Computed values

Formula & Space group & System & Method & Result \\
\hline
AlZr3N2 & P63/mmc & (0001) slab, Al-terminated, with Zr beneath and, on the other side, Zr-terminated, with N, Zr and N beneath & r²SCAN & avg. surface energy γs 2.17 J/m2; average tensile surface stress (τ11 + τ22)/2 2.7 N/m \\
CaSnO3 & Pnma & (010) surface, ending in CaO over O and, on the other side, ending in O over Sn & r²SCAN & avg. surface energy γs 1.39 J/m2; energy of occupied surface states above the valence band maximum 0.35 eV; bulk CBM minus lowest unoccupied surface-state energy 0.99 eV; average tensile surface stress (τ11 + τ22)/2 1.4 N/m \\
Cu2MnAl Heusler alloy & Fm-3m & (100) surface, ending in 2 Cu over MnAl and, on the other side, ending in MnAl over 2 Cu & r²SCAN & avg. surface energy γs 1.86 J/m2; average tensile surface stress (τ11 + τ22)/2 2.8 N/m \\
LaCuZn2 & Cmcm & (001) surface, ending in LaCu over Zn and, on the other side, ending in Zn over Zn & r²SCAN & avg. surface energy γs 1.18 J/m2; average tensile surface stress (τ11 + τ22)/2 0.0 N/m \\
AgCd2GaSe2S2 & Cm & (3 1 -3) slab, GaS-terminated, with AgCdSe beneath and, on the other side, CdSeS-terminated, with AgCdSe beneath & r2SCAN+rVV10 & avg. surface energy γs 0.42 J/m2; average tensile surface stress (τ11 + τ22)/2 0.3 N/m \\
Zn2O(SO4) & C2/m & (2 0 -1) slab, terminated by 2 O, with O beneath and, on the other side, O-terminated, with 2 Zn beneath & r²SCAN & avg. surface energy γs 0.62 J/m2; energy of occupied surface states above the valence band maximum 1.12 eV; average tensile surface stress (τ11 + τ22)/2 0.7 N/m \\
ScRe2O6 & P21/c & (1 0 0) slab, terminated by a half layer of O, with Sc beneath and, on the other side, terminated by a half layer of O, with O and Re beneath & r²SCAN & avg. surface energy γs 1.99 J/m2; average tensile surface stress (τ11 + τ22)/2 -0.2 N/m \\
Sc5CP2 & Pbam & (110) surface, ending in P over 2 Sc and, on the other side, ending in Sc over ScP & r²SCAN & avg. surface energy γs 1.25 J/m2; average tensile surface stress (τ11 + τ22)/2 1.5 N/m \\
La2Ag3Ga & Pmm2 & (0 0 1) slab, La-terminated, with Ga beneath and, on the other side, Ag-terminated, with Ag and La beneath & r²SCAN & avg. surface energy γs 1.06 J/m2; average tensile surface stress (τ11 + τ22)/2 0.3 N/m \\
Nb4FeSi & P4/mcc & (1 0 0) slab, Si-terminated, with Nb beneath and, on the other side, Nb-terminated, with Nb and Fe beneath & r²SCAN & avg. surface energy γs 2.67 J/m2; average tensile surface stress (τ11 + τ22)/2 0.7 N/m \\
NbMnP & Pnma & (1 0 0) slab, terminated by a half layer of P, with P beneath and, on the other side, terminated by a half layer of P, with Mn beneath & r²SCAN & avg. surface energy γs 2.25 J/m2; average tensile surface stress (τ11 + τ22)/2 2.5 N/m \\
C15 YIr2 & - & (1 1 1) slab, Ir-terminated, with Y beneath and, on the other side, Y-terminated, with 3 Ir beneath & r²SCAN & avg. surface energy γs 2.19 J/m2; average tensile surface stress (τ11 + τ22)/2 3.4 N/m \\
Ba2Pd4In3Sn & P-4m2 & (1 0 1) slab, Ba-terminated, with PdSn beneath and, on the other side, Ba-terminated, with PdIn beneath & r²SCAN & avg. surface energy γs 0.85 J/m2; average tensile surface stress (τ11 + τ22)/2 0.8 N/m \\
Th2AlH4 & I4/mcm & (1 1 0) slab, terminated by a half layer of H, with Th beneath and, on the other side, terminated by a half layer of H, with Th2H4 beneath & r²SCAN & avg. surface energy γs 1.13 J/m2; average tensile surface stress (τ11 + τ22)/2 -0.1 N/m \\
La2RuRh3P4 & P-4m2 & (0 0 1) slab, terminated by a half layer of La, with Rh beneath and, on the other side, terminated by a half layer of La, with P beneath & r²SCAN & avg. surface energy γs 1.54 J/m2; average tensile surface stress (τ11 + τ22)/2 1.2 N/m \\
LaIr3Ge2 & P6/mmm & (11-21) slab, Ir-terminated, with LaIr2Ge2 beneath and, on the other side, LaIr2Ge2-terminated, with Ir beneath & r²SCAN & avg. surface energy γs 1.44 J/m2; average tensile surface stress (τ11 + τ22)/2 2.5 N/m \\
Ca2ScTaO6 & P21/m & (0 1 0) slab, Ca2O2-terminated, with 2 O beneath and, on the other side, terminated by 2 O, with ScTa beneath & r²SCAN & avg. surface energy γs 1.30 J/m2; energy of occupied surface states above the valence band maximum 0.53 eV; average tensile surface stress (τ11 + τ22)/2 0.7 N/m \\
La2Y2Sn2O & I4/mmm & (1 0 1) slab, YO-terminated, with La beneath and, on the other side, La-terminated, with Sn beneath & r²SCAN & avg. surface energy γs 1.07 J/m2; average tensile surface stress (τ11 + τ22)/2 1.0 N/m \\
SmRu2Ge2 & I4/mmm & (0 0 1) slab, Sm-terminated, with Ge beneath and, on the other side, Ge-terminated, with 2 Ru beneath & r²SCAN & avg. surface energy γs 1.36 J/m2; average tensile surface stress (τ11 + τ22)/2 0.2 N/m \\
filled skutterudite BaPt4Ge12 & - & (1 0 0) slab, BaGe4-terminated, with 4 Ge beneath and, on the other side, terminated by 4 Ge, with 4 Pt beneath & r²SCAN & avg. surface energy γs 0.94 J/m2; average tensile surface stress (τ11 + τ22)/2 -0.5 N/m \\
MnFe3B4 & Pmm2 & (0 0 1) slab, Fe-terminated, with B, B, Fe and Mn beneath and, on the other side, Fe-terminated, with B, B and Mn beneath & r²SCAN & avg. surface energy γs 2.52 J/m2; average tensile surface stress (τ11 + τ22)/2 2.6 N/m \\
V12CoAl3 & Pmmm & (0 1 0) slab, V-terminated, with V4Al2 beneath and, on the other side, V-terminated, with V4CoAl beneath & r²SCAN & avg. surface energy γs 2.46 J/m2; average tensile surface stress (τ11 + τ22)/2 1.6 N/m \\
CsSbClF3 & I-42m & (1 1 2) slab, Cs-terminated, with 2 Cl beneath and, on the other side, SbF2-terminated, with 2 F beneath & r²SCAN & avg. surface energy γs 0.17 J/m2; average tensile surface stress (τ11 + τ22)/2 0.0 N/m \\
SrMgSi2 & Pnma & (0 0 1) slab, Mg-terminated, with Si beneath & r²SCAN & avg. surface energy γs 0.78 J/m2; average tensile surface stress (τ11 + τ22)/2 1.0 N/m \\
manganese tetraboride (MnB4) & Immm & (0 1 1) slab, B-terminated, with B beneath and, on the other side, B-terminated, with Mn beneath & r²SCAN & avg. surface energy γs 2.85 J/m2; average tensile surface stress (τ11 + τ22)/2 3.6 N/m \\
LaZn2Al & Cmcm & (0 0 1) slab, Zn-terminated, with Zn beneath and, on the other side, LaAl-terminated, with Zn beneath & r²SCAN & avg. surface energy γs 1.17 J/m2; average tensile surface stress (τ11 + τ22)/2 0.6 N/m \\
NaPb3 & Pm-3m & (1 1 0) slab, terminated by 2 Pb, with NaPb beneath and, on the other side, NaPb-terminated, with 2 Pb beneath & r²SCAN & avg. surface energy γs 0.40 J/m2; average tensile surface stress (τ11 + τ22)/2 0.4 N/m \\
η-Ti3NiAl2O & - & (1 1 0) slab, terminated by a half layer of Al, with 2 Ti beneath and, on the other side, terminated by a half layer of Al, with Ti2NiAl2O beneath & r²SCAN & avg. surface energy γs 2.23 J/m2; average tensile surface stress (τ11 + τ22)/2 1.9 N/m \\
ZrRhGa & P-62m & (11-20) slab, terminated by 2 Ga, with 3 Rh beneath and, on the other side, Ga-terminated, with 2 Zr beneath & r²SCAN & avg. surface energy γs 1.90 J/m2; average tensile surface stress (τ11 + τ22)/2 1.6 N/m \\
ZrCuGeAs & P4/nmm & (0 0 1) slab, terminated by 2 Cu, with As beneath and, on the other side, As-terminated, with Zr beneath & r²SCAN & avg. surface energy γs 1.48 J/m2; average tensile surface stress (τ11 + τ22)/2 1.5 N/m \\
Mn6N & C2/m & (0 0 1) slab, N-terminated, with 3 Mn beneath and, on the other side, terminated by 3 Mn, with 3 Mn beneath & r²SCAN & avg. surface energy γs 1.71 J/m2; average tensile surface stress (τ11 + τ22)/2 1.0 N/m \\
YCo2AsN & Cmcm & (0 0 1) slab, Co-terminated, with N beneath and, on the other side, YAs-terminated, with Co beneath & r²SCAN & avg. surface energy γs 1.76 J/m2; average tensile surface stress (τ11 + τ22)/2 1.7 N/m \\